Computed values

r²SCAN+rVV10 gives initially bare tetragonal SrTiO3(001), TiO2-ended, after replacing 14.9 O per nm² by S (A = 1.21 nm² per surface cell) (remark: a rebuilt layer, which a real surface needn't reach) a Q_Bader (mean, before modification) of surface Ti that ends up bonded to 1 added S of 2.34 e, an avg. Bader partial charge, surface Ti carrying 1 added S, after modification of 2.26 e, an average backbond length to O before the modification for surface Ti bound to 1 of the added S (intact backbonds only) of 1.956 angstrom and a mean bond distance from surface Ti carrying 1 added S to its back-bonded O neighbours, intact bonds, after modification of 1.970 angstrom. r²SCAN+rVV10 predicts that the β-Si3N4(10-10) surface bearing 4.5 NH2 and 4.5 NH per nm², with 6.0 HF per nm² adsorbed (A = 1.32 nm² per surface cell) has a Q_Bader (mean, before modification) of surface Si that ends up bonded to 1 added F of 3.21 e, an avg. Bader partial charge, surface Si carrying 1 added F, after modification of 3.26 e, an average backbond length to N before the modification for surface Si bound to 1 of the added F (intact backbonds only) of 1.733 angstrom and a mean bond distance from surface Si carrying 1 added F to its back-bonded N neighbours, intact bonds, after modification of 1.713 angstrom. r²SCAN+rVV10 predicts that a rearranged form of bare C54-TiSi2(001), after adsorbing 15.3 N per nm² (A = 1.57 nm² per surface cell) (remark: a rebuilt layer, which a real surface needn't reach) has a mean Bader charge before the modification, lifted surface Ti bonded to 4 N of the added atoms of 1.28 e, a final mean Bader charge on lifted surface Ti with 4 bonds to added N of 1.90 e, a mean interatomic distance r(Ti–Si) in the unmodified structure for back bonds that remain intact when surface Ti binds 4 added N and is lifted of 2.594 angstrom and an average length of the intact Ti–Si back bonds after surface modification (lifted surface Ti bonded to 4 added N) of 2.658 angstrom. r²SCAN+rVV10 predicts that O adsorbed on clean GaAs(110), coverage 8.9 nm⁻² (A = 1.35 nm² per surface cell) (remark: a rebuilt layer, which a real surface needn't reach) has a Q_Bader (mean, before modification) of surface As that ends up bonded to 3 added O of -0.63 e and an avg. Bader partial charge, surface As carrying 3 added O, after modification of 1.78 e. r²SCAN+rVV10 predicts that 4H-SiC(11-20) with 7.5 HF nm⁻² adsorbed on the initially clean surface (A = 1.07 nm² per surface cell) has a Q_Bader (mean, before modification) of surface Si that ends up bonded to 1 added F of 2.75 e, an avg. Bader partial charge, surface Si carrying 1 added F, after modification of 3.05 e, an average backbond length to C before the modification for surface Si bound to 1 of the added F (intact backbonds only) of 1.792 angstrom and a mean bond distance from surface Si carrying 1 added F to its back-bonded C neighbours, intact bonds, after modification of 1.855 angstrom. r²SCAN+rVV10 gives initially bare α-Al2O3(1-102), after replacing 6.6 O per nm² by S (1.22 nm² cell) (remark: a rebuilt layer, which a real surface needn't reach) a Q_Bader (mean, before modification) of surface Al that ends up bonded to 1 added S of 2.58 e, an avg. Bader partial charge, surface Al carrying 1 added S, after modification of 2.54 e, an average backbond length to O before the modification for surface Al bound to 1 of the added S (intact backbonds only) of 1.895 angstrom and a mean bond distance from surface Al carrying 1 added S to its back-bonded O neighbours, intact bonds, after modification of 1.889 angstrom. r²SCAN+rVV10 gives the (0001) surface of AlN with an F : top-Al ratio of 3 : 4, loaded with 1.0 HF/nm² (A = 1.00 nm² per surface cell) (remark: a rebuilt layer, which a real surface needn't reach; the polar slab has an unscreened field) a Q_Bader (mean, before modification) of surface Al that ends up bonded to 1 added F of 2.52 e, an avg. Bader partial charge, surface Al carrying 1 added F, after modification of 2.53 e, a pre-modification mean length of intact back-bonds to F and N at surface Al sites that receive 1 added F of 1.970 angstrom and a ⟨d⟩ after modification (intact back bonds to F and N, surface Al with 1 added F) of 2.051 angstrom. r²SCAN+rVV10 predicts that initially bare Rh(111), after adsorbing 12.1 I per nm² (0.75 nm² cell) (remark: a rebuilt layer, which a real surface needn't reach; r2SCAN+rVV10's magnetism here may be an artefact) has a Q_Bader (mean, before modification) of surface Rh that ends up bonded to 1 added I of -0.05 e, an avg. Bader partial charge, surface Rh carrying 1 added I, after modification of 0.01 e, a pre-modification average Rh–Rh back-bond distance (bonds that remain unbroken) at surface Rh sites that bind 1 added I of 2.668 angstrom and an average length of the unbroken Rh–Rh back bonds after surface modification, for surface Rh atoms with 1 added I attached of 2.667 angstrom.